DFT results

orthorhombic K2NiP2 (Cmcm) by HSE → computed minimum direct band gap 1.84 eV
orthorhombic K5CuO2I2 (Pbam) by HSE → computed minimum direct band gap 2.88 eV
rhombohedral Na2Os2O9 (R-3) by r²SCAN → computed minimum direct band gap 1.70 eV
MnGeO3 (Pnma) by r²SCAN → computed minimum direct band gap 1.55 eV
triclinic P3O4F5 (P1) by r²SCAN+D4 → computed minimum direct band gap 6.30 eV
NaCl-type AgI by r²SCAN+rVV10 → computed minimum direct band gap 3.12 eV; vs experimental value: AgI (wurtzite, P63mc): band gap = 2.8 eV (300 K)
tetragonal MgGaSe2Br (I-42d) by HSE → computed minimum direct band gap 2.78 eV
trigonal BaY2ThO6 (P-3m1) by HSE → computed minimum direct band gap 4.74 eV
orthorhombic SrCdO2 (Pmmm) by HSE → computed minimum direct band gap 2.48 eV, ρ 6.45 g/cm³, formation energy ΔE_cp relative to the most competing phases 32 meV/atom
W3TeSe5 (Cm) by HSE → computed minimum direct band gap 1.77 eV
Na2SiS3 (Cmc21) by HSE → computed minimum direct band gap 4.29 eV
ZnGeO3 (Pnma) by HSE → computed minimum direct band gap 3.97 eV
cubic RbTlTe (P213) by HSE → computed minimum direct band gap 2.04 eV
tetragonal RbCoO2 (P41212) by r²SCAN+U → computed minimum direct band gap 1.76 eV
monoclinic GeBr3 (C2/m) by HSE06+D3 → computed minimum direct band gap 3.83 eV, ρ 3.79 g/cm³, formation energy ΔE_cp relative to the most competing phases 3 meV/atom
monoclinic ScWO4 (C2/m) by r²SCANh → computed minimum direct band gap 1.18 eV, ρ 6.08 g/cm³, formation energy ΔE_cp relative to the most competing phases 82 meV/atom